Au3KNa2P2 (#166), +1.5% shear strain between [1-100] and [0001] by DFT (r2SCAN) → lowest optical phonon at the zone centre (negative if imaginary) 27.64 cm⁻¹
As3In4N (#25) by HSE03+SOC → volume 24.7 Å³ per atom
Cl6CuPdRb2 (#225) by DFT (r2SCAN) → density of states within about 0.4 eV of the Fermi level 0.236 states/eV per atom, highest zone-centre vibration of the computed cell 279.3 cm⁻¹
chalcopyrite AgGaTe2 by DFT (r2SCAN) → bulk modulus 46 GPa [measured: bulk modulus 35.7 GPa (chalcopyrite)]